DFT results

crystal  symmetry  case  method  remark  result
the aqueous cleavage of the Sn-N bond of Sn(OH)3-NHSn(OH)3 (a cluster model of the oxidised surface of a nitride of Sn) by HCl  -  3 further explicit waters, etchant at 1 mol/L, its parts already together, a path on which the metal first binds the new group  ωB97M-V/SMD//B3LYP-D4  this method missed its lab check; includes the metal's uptake of water; the metal may hold too few waters; forms with a further bridge, which can be much lower, were left out  intermediate free energy referenced to the free reactants (bond not yet broken, entering group other than water bonded to the metal, 25 °C) -150.3 kJ mol⁻¹; free energy of the product complex with respect to the isolated reactants at 25 °C -160.1 kJ mol⁻¹
Na2Si2O5 (amorphous)  -  one Ar atom, at one cell's bottleneck, in a ring of 2 Na, 5 Si and 7 O atoms, centred 1.3 Å from the nearest atom of the undisturbed glass, closest contact Ar to O 2.60 Å  r²SCAN+rVV10  a learned potential made the glass; bonds of the glass change  diffusion jump length λ 7.1 Å; largest shift in position of a glass atom from before to after the hop 1.1 Å; single-hop migration barrier from the shallower site (coarser settings) 1.28 eV; single-hop migration barrier from the deeper site (coarser settings) 1.29 eV
polar orthorhombic (Pca21) HfO2 with Y on 6.25% of the cation sites and compensating vacancies on 1.56% of the O sites  -  biaxially strained (+3%) (111) film, single Hf30Y2O63 SQS, coherent polarization reversal through the tetragonal structure  DFT (LDA)  the same calculation in r2SCAN+rVV10 missed its lab check; the tetragonal structure is no minimum here, so the path may pass by others; real films switch at far lower fields  intrinsic Ec from the steepest slope of the path (forward) 14.0 MV/cm; intrinsic coercive field from max. dE/dP along the path, backward switching 5.9 MV/cm
HZO (HfZrO4)  Pc  gallium-gallium pair (Ga_Hf–Ga_Hf), polar orthorhombic phase, Hf and Zr in alternate (001) planes, charge -1, spin 1/2, about C1 symmetry, nucleus: Zr with 7 O at 2.03 to 2.29 Å, 2.19 Å from the atom with the most spin  PBEsol on HSE06 geometries  this charge is never the stable one; the isotropic part is numerically unsure by about 3 MHz; the isotropic part lacks core polarization  a_iso(⁹¹Zr) 4.29 MHz
an extra Sc atom in organosilicate glass (SiCOH) with two methyl groups to three Si  -  charge 0, mean over cells' lowest sites  DFT (r2SCAN)  not checked against measurements; the glass is a bond-switching model  heat of solution relative to bulk Sc 1.03 eV; solution energy (atomic Sc reference) -2.98 eV
FeF3 bulk  R-3c  etch reaction FeF3(s) + Hhfac(g) → FeF2(hfac)(g) + HF(g)  RPBE//r²SCAN+rVV10  only r2SCAN+rVV10 has a lab check's verdict  ΔE_rxn per atom removed (overall reaction) 0.72 eV
wurtzite AlN  P63mc  Mg on Al's site next to Y on Al's site, charge +1, spin 1, about C1 symmetry, nucleus: Mg with 4 N at 1.96 to 2.11 Å, part of the defect, 2.1 Å from the atom with the most spin  PBEsol on HSE06 geometries  the isotropic part lacks core polarization  ²⁵Mg isotropic hyperfine coupling constant 2.36 MHz; anisotropic ²⁵Mg hyperfine coupling constant b (A∥ = a + 2b) -0.75 MHz
4H-SiC  P63mc  As on Si's site next to interstitial H, on the quasi-cubic site of Si, net spin 0 μB at charge +2 and 1 μB at charge +1, in a metastable form at charge +2  hybrid DFT (HSE06)  one charge is never the lowest (negative U); the pair isn't bound at some charges; one vibration describes it poorly; such values missed their lab check  Huang–Rhys factor for lattice relaxation after the charge-state change +1 → +2, evaluated in charge state +2 9.1; effective phonon energy ħΩ in charge state +2, along the +2/+1 configuration coordinate 153 meV; effective phonon energy ħΩ in charge state +1, along the +2/+1 configuration coordinate 147 meV
clean Ag(111) surface after uptake of 10.4 H atoms/nm²  -  0.86 nm² supercell  r²SCAN+rVV10  from a provisional projection  ICOHP_avg(H–Ag) for fcc-hollow H adatoms each bound to 3 Ag -1.22 eV; mean ICOBI per H–Ag bond for H adsorbed in an fcc hollow and coordinated to 3 Ag 0.17
argutite (germanium oxide)  -  platinum dopant on a germanium site (Pt_Ge), charge +1, spin 1/2, about D2h symmetry, nucleus: Ge with 6 O at 1.85 to 1.92 Å, 3.48 Å from the atom with the most spin, mean of 4 alike  r²SCAN on HSE06 geometries  the isotropic part lacks core polarization  a_iso(⁷³Ge) 2.18 MHz; b(⁷³Ge) (hyperfine tensor with A∥ = a + 2b) -0.04 MHz
indium gallium zinc oxide (ZnInGaO4)  R3m  lead dopant on a gallium site (Pb_Ga), orientationally averaged, ordered configuration, 1×10²⁰ cm⁻³ defects in the +1 charge state, without scattering by free carriers  PBEsol (partly with r²SCAN force constants) + T-matrix and Boltzmann transport  the same calculation in r2SCAN missed its lab check on dopants that give free carriers; the real, disordered material conducts heat much less well  κL (300 K, defect mass perturbation only) 18.9 W m-1 K-1
In-Ga-Zn oxide (amorphous, 3:2:1 metal atomic ratio)  -  O atom (bonded to 3 In at 2.07 to 2.15 Å), sample 3, generated by quenching, no defect introduced  r²SCAN with semicore states  such values missed their lab check; a learned potential made the glass  nuclear quadrupole coupling constant C_Q of ¹⁷O 4.18 MHz
GaInAs2  -  As PKA, CuAu-type ordered zinc blende, 2 Ga + 2 In nearest neighbours, 144-atom supercell, 0 K, PKA ≈3° from [-1-1-1] and 2° from the nearest bond, impact parameter 0.1 Å to the In atom 2.6 Å ahead along the path  r²SCAN molecular dynamics  not checked against measurements  stored energy of the relaxed damage for a recoil energy of 11.9 eV 4.80 eV
aqueous half-reaction [VOF(OH)2] + H2O + e⁻ ⇌ [VOF(OH)2(H2O)]⁻  -  -  r²SCAN-D4/SMD//B3LYP-D4 with 12 explicit outer waters  the method's mean absolute error on like measurements is 0.30 V; a species often fell apart among outer waters  standard reduction potential on the SHE scale 0.11 V
polar Pca2_1 Hf0.5Zr0.5O2(001) slab between the (110) faces of two tungsten electrodes shorted together  -  8 cation planes thick, ordered alloy, bcc W strained to fit the film, abrupt single-domain model, polarization counted from cubic fluorite, with V in place of all the outermost cations and 1/2 O added for each outermost cation at its top interface, polarized away from the top interface, at the interface that the polarization points toward  r²SCAN+rVV10  not checked against measurements  N_contacts/A for O(film)–W(electrode) 8.8 per nm²; shortest O(film)–W(electrode) distance 2.02 Å; average O(film)–W(electrode) contact distance 2.08 Å; N_contacts/A for Zr(film)–W(electrode) 15.1 per nm²; shortest Zr(film)–W(electrode) distance 2.83 Å; average Zr(film)–W(electrode) contact distance 3.27 Å
Sb_i in amorphous La2O3  -  in charge state +3, mean value across supercells  DFT (r2SCAN)  not checked against measurements; a learned potential made the glass; a saddle is unconfirmed; a lower path may be missing; the glass settles at the lowest site, which raises the barrier  activation barrier for moving 10 Å from the ground-state site 7.18 eV
perovskite BaTiO3 with 1 La and 1 Li both substituting for Ba per 8 formula units  -  lowest-energy arrangement found, stress-free relaxation, SG P4mm, pseudocubic axes chosen so a ≤ b ≤ c, single domain at 0 K with strain fixed  r²SCAN+rVV10 with PBEsol's Born charges and ε∞  this method missed its lab check; the cell is polar, so this may be a frozen ferroelectric's response  differential permittivity along b averaged over fields from −1 to +1 MV/cm 187; P_ind along b at 1 MV/cm 16.47 μC/cm²; energy-storage density W at E = 1 MV/cm (E ∥ b) 5.06 J/cm³
H:Si0.5Ge0.5(100)-(2×1) with both atoms of every dimer singly H-terminated  -  surface Si atom (bonded to 3 Ge, and to Zr of the adsorbate; level with the adsorbate-free surface's top heavy atom) beside the adsorbed product of the step Si-H* + ZrCl4 → Si-ZrCl3* + HCl, adsorbate coverage of 0.82 per nm²  PBEsol ΔSCF on r²SCAN+rVV10 geometries  its lab check passed, but had no case like this; one random arrangement of the alloy; the product may have lower forms  Si 2p3/2 BE (vs. E_vac of the adsorbate-free surface, one-point calibration to experiment) 103.81 eV; Si 2p3/2 chemical shift referenced to the substrate's own Si 2p3/2 line -0.28 eV
IrCl(CO) adsorbate on the Si-terminated (011) surface of IrSi (axis setting b < a < c) precovered with 2.5 Cl atoms per nm²  -  supercell area of 1.57 nm²  r²SCAN+rVV10//rev-vdW-DF2  the same calculation in rev-vdW-DF2 missed its lab check on clean surfaces; an adsorbed state may be short-lived  formation energy with Ir(s), CH4(g), H2O(g), HCl(g) and H2(g) as reference species 0.60 eV; change in adsorption energy relative to the clean surface (positive = weaker binding) 0.10 eV
gaseous Y(NMe2)2(OH)⁺  -  doublet, cation of: bis(dimethylamido)(hydroxo)yttrium  ωB97X-D3(BJ)  -  highest Hirshfeld spin population of any NMe2 group 0.95; Hirshfeld spin density on the hydroxide ligand 0.00
am-HfO2 with a surface F concentration of 6.7 at./nm²  -  surface F atom (bonded to Hf; accepting an H bond from O; 1.6 Å below the adsorbate-free surface's top heavy atom) beside intact adsorbed MeOH, adsorbate coverage of 0.84 per nm²  HSE06 ΔSCF on r²SCAN+rVV10 geometries  its lab check passed, but had no case like this; one small patch, and a learned potential made the glass; the surface is metastable, as it has a lower form; a bond of the surface opens  F 1s BE (vs. E_vac of the adsorbate-free surface, one-point calibration to experiment) 690.84 eV
amorphous gallium-zinc oxide (1:1 Ga:Zn)  -  O atom (bonded to 2 Ga and 1 Zn; 3.18 Å from the defect) at an O vacancy holding one H (charge +1; as H on metal; the missing O was bonded to 1 Ga and 2 Zn; nearest metals Zn at 2.0 Å, Ga at 2.1 Å, Zn at 2.3 Å, Ga at 2.9 Å and Ga at 3.2 Å)  DFT (r2SCAN)  such values missed their lab check; a learned potential made the glass  nuclear quadrupole coupling constant C_Q of ¹⁷O -3.63 MHz; ηQ 0.56
amorphous indium-gallium oxide (1:2 In:Ga)  -  O atom (neighbours Ga at 1.83 Å (which has 4 O), In at 2.12 Å (5 O), In at 2.17 Å (5 O); 2.51 Å from the defect) at an O vacancy holding one H (charge +1; as H on metal; the missing O was bonded to 2 In and 1 Ga; nearest metals Ga at 1.7 Å, In at 2.1 Å, In at 2.3 Å, Ga at 3.4 Å and Ga at 3.5 Å)  DFT (r2SCAN)  not checked against measurements; a learned potential made the glass; without the cell's charged background, about 0.2 eV higher per unit of positive charge; with the core hole its sign may differ  initial-state ΔBE(O 1s) vs. the O mean in the defect-free film 0.31 eV; initial-state O 1s core-level binding energy shift relative to the same atom in the defect-free structure 0.82 eV
α-cristobalite SiO2(101) with 2.4 OSiMe3 and 2.4 OH per nm²  -  recoil ejection of OH from the surface, kick along the outward normal to the group OH as a whole, which has 1 O-Si bond to the surface and whose O lies 4.38 Å below the highest atom, 1.63 nm² cell at 0 K, one trajectory after a recoil of 7.402 eV  r²SCAN molecular dynamics  -  sphere-integrated magnetic moment on the OH fragment after 87.02 fs 0.72 μ_B; sphere-integrated magnetic moment on the OH fragment after 109.52 fs 0.75 μ_B; sphere-integrated magnetic moment on the OH fragment after 130.52 fs 0.77 μ_B; sphere-integrated magnetic moment on the OH fragment after 153.02 fs 0.76 μ_B; sphere-integrated magnetic moment on the OH fragment after 175.52 fs 0.73 μ_B; sphere-integrated magnetic moment on the OH fragment after 198.02 fs 0.72 μ_B